[HSE06 on r2SCAN geometries] amorphous phase of In-Ga-Zn-O with 4:1:1 cation stoichiometry, O atom (neighbours Zn at 1.91 Å (which has 4 O), In at 2.06 Å (5 O), In at 2.19 Å (4 O); 3.68 Å from the defect) at an O vacancy holding one H (charge -1; as H on metal; the missing O was bonded to 3 In and 1 Zn; nearest metals In at 1.9 Å, Zn at 2.2 Å, In at 2.3 Å, In at 2.5 Å and Ga at 3.2 Å) (remark: such values missed their lab check; a learned potential made the glass; it may ionize in a larger cell; metals trap two of the electrons, and in HSE06 such forms are almost never as stable as charge +1): ¹⁷O C_Q = 4.78 MHz, EFG asymmetry parameter η = 0.54
[r2SCAN] TiSi2 (titanium disilicide) (Fddd), unsupported (111) film with a thickness of 0.87 nm, made, a < b < c setting, 14 atomic layers, Si-terminated on both faces with the cut 0.28 Å above the next Si layer, ordered H adlayer of 4.4 atoms/nm² on the top face (remark: not checked against measurements; for the clean film: partly reconstructed from the ideal cut): energy of adsorption per hydrogen atom from 1/2 H2, negative when bound, neglecting zero-point vibrations = -0.34 eV
[r2SCAN] amorphous In-Ga-Zn oxide (In:Ga:Zn = 3:2:1), Ga atom (bonded to 4 O; 3.55 Å from the defect) at interstitial H (charge -1; as a hydroxyl; nearest metals In at 2.4 Å, Zn at 2.4 Å, In at 2.5 Å, Ga at 2.6 Å and In at 3.1 Å) (remark: not checked against measurements; a learned potential made the glass; metals trap two of the electrons, and in HSE06 such forms are almost never as stable as charge +1; without the cell's charged background, about 0.2 eV higher per unit of positive charge; with the core hole its sign may differ): Ga 1s BE shift (initial state only) vs. mean Ga BE of the defect-free film = -0.01 eV, Ga 1s binding energy shift in the initial-state approximation, relative to the same atom without the defect = 0.01 eV
[HSE06//r2SCAN+rVV10] a rearranged form of amorphous SiO2 with free OH, after adsorbing 2.8 HF per nm², 1.45 nm² cell (remark: a rebuilt layer, which a real surface needn't reach; one patch of a glass that a learned potential made): local LUMO energy in the slab's upper half (vacuum level as zero) = -1.69 eV
[HSE06 on r2SCAN geometries] amorphous Ga2O3, Ga atom (bonded to 5 O; 3.67 Å from the defect) at an O vacancy (charge +2; the missing O was bonded to 3 Ga; nearest metals Ga at 1.4 Å, Ga at 2.0 Å, Ga at 2.3 Å, Ga at 2.7 Å and Ga at 3.3 Å) (remark: such values missed their lab check; a learned potential made the glass): gallium-71 quadrupolar coupling C_Q = 18.5 MHz
[r2SCAN on r2SCAN+rVV10 geometries] (0001) face of ruthenium with 25% of its hcp hollows filled by oxygen in a 2×2 superstructure, C atom (in C6H6, which has no bond to the surface; bonded to H and 2 C; one of 6 alike) of reacted (benzene)(1,3-cyclohexadiene)ruthenium (split into C6H8Ru (on O and Ru) and C6H6 (with no bond to the surface)), at a coverage of 0.99/nm² (remark: other products may be lower; a charge-transfer final state, so the main line may lie higher): final-state Bader charge of C, including the core-hole charge = -1.27 e, Bader electrons gained by the adsorbate upon core-hole creation (overestimates the charge transfer) = 0.67
[r2SCAN+rVV10] unterminated a-Al2O3 slab, etch step *AlBr + HBr(g) → *AlBr-Br + H (on 1 Br) (HBr splitting its H-Br bond; once the site has reacted with 1 HBr), before the step the site Al has bonds of 1.71, 1.79 and 1.82 (to O) and 2.27 Å (to Br), 1.11 nm² slab cell (remark: one patch of a glass that a learned potential made): ZPE correction to the activation energy from the adsorbed state = -0.02 eV, ZPE(TS) − ZPE(separated reactants) = 0.01 eV, ΔZPE for reactant adsorption = 0.03 eV
[optB88-vdW//rev-vdW-DF2] the reaction CCHC* → CHC* + C* on Ir(211) precovered with 5.5 O per nm², 1.09 nm² cell (remark: the same calculation in rev-vdW-DF2 missed its lab check on clean surfaces' barriers): intrinsic activation energy of the surface step, from the adsorbed reactant = 1.29 eV, activation energy of the reverse reaction from the separately adsorbed products = 1.77 eV, transition-state destabilization relative to the clean surface, both energies referenced to the gas (positive = less stable) = 0.85 eV
[r2SCAN with HSE06 band edges] zircon-type ZrSiO4, silicon-site ruthenium (remark: less sure for a partly filled d or f shell; the host's gap may be too narrow): (2+/1+) charge transition level above the VBM = 1.64 eV, (2+/1+) charge transition level below the CBM = 4.81 eV, (1+/0) charge transition level above the VBM = 2.64 eV, donor ionization energy (1+/0) = 3.81 eV, acceptor ionization energy (0/1-) = 3.82 eV, (0/1-) charge transition level below the CBM = 2.62 eV
[HSE06] wurtzite aluminum nitride, aluminum-site strontium, charge +2, spin 3/2, about Cs symmetry, nucleus: N with 4 Al at 1.87 to 1.89 Å, 2.78 Å from the atom with the most spin (remark: the ground state is unsure): isotropic hyperfine parameter A_iso of ¹⁴N = 1.35 MHz, nitrogen-14 anisotropic hyperfine parameter (A∥ − a)/2 = 1.36 MHz, quadrupolar coupling constant C_Q for nitrogen-14 = 0.26 MHz, EFG asymmetry parameter η = 0.55, integrated spin magnetization in the atom's Voronoi volume = 0.072 electrons, atomic s spin population ρ_s (PAW sphere) = 0.003 electrons
[r2SCAN] low-density amorphous structure of InGaZnO4 at 4.75 grams per cubic centimetre, 11 O atoms (those within 4 Å of the defect) at an O vacancy (charge +2; the missing O was bonded to 2 Ga and 2 Zn; nearest metals Ga at 1.7 Å, Zn at 2.1 Å, Ga at 2.5 Å, Zn at 2.7 Å and Ga at 3.1 Å) (remark: not checked against measurements; a learned potential made the glass; includes a lasting rearrangement of the glass; without the cell's charged background, about 0.2 eV higher per unit of positive charge): site-averaged initial-state O 1s CLBE shift relative to the same sites without the defect = 0.26 eV
[r2SCAN] monoclinic ZrO2 (P21/c), Sn on Zr's site, net spin 0 μB at charge 0 and 1 μB at charge -1 (remark: one charge is never the lowest (negative U); from an extrapolated curve; such barriers missed their lab check, and real ones can be far lower): E_b,n (classical, CC diagram, q = 0 before capture) = 0.09 eV, Marcus barrier height for electron trapping at the defect with charge 0 = 0.12 eV
[r2SCAN] amorphous oxide of In and Zn in the atomic ratio 1:1, Zn atom (bonded to 4 O; 3.48 Å from the defect) at interstitial H (charge -1; as a hydroxyl; nearest metals In at 2.6 Å, Zn at 2.6 Å, In at 2.6 Å, In at 2.9 Å and Zn at 2.9 Å) (remark: such values missed their lab check; a learned potential made the glass; metals trap two of the electrons, and in HSE06 such forms are almost never as stable as charge +1; includes a lasting rearrangement of the glass): C_Q(⁶⁷Zn) = 20.7 MHz, EFG asymmetry parameter η = 0.44
[TASK on r2SCAN geometries] Zn2SnO4 (P4122):Ce_Zn 6.25%, 1.5×10²¹ cm⁻³, ordered array of neutral impurities, 4 nearest-neighbor O, pure host's r2SCAN lattice, local symmetry 2, spin-orbit coupling neglected (remark: not checked against measurements): Fermi level relative to the conduction band minimum = 1.222 eV
[HSE06 on r2SCAN geometries] AlSb:Ge (F-43m, N_Ge = 5.4×10²⁰ cm⁻³, 3.12% of Al sites), periodically repeated neutral impurity, at the pure host's r2SCAN+rVV10 lattice constants, SOC not included (remark: not checked against measurements; a negative gap means that bands overlap): theoretical bandgap from the top of the filled bands to the bottom of the empty bands in the doped cell, on the sampled k-mesh = -0.038 eV
[harmonic transition-state theory on r2SCAN+rVV10//rev-vdW-DF2] reaction Mo(NH3)Cp2* → MoCp2* + NH3* on Mo/N-terminated β-Mo2N(001) (remark: the same calculation in rev-vdW-DF2 missed its lab check on barriers; an adsorbate's ring lies on the surface, and has nearly left its metal; the program warned about an electronic state; the barrier may be far too high, as the path may not begin at the reactant's lowest pose): log10 k_b (s⁻¹ per site, unit coverages) at 300 °C = 0.6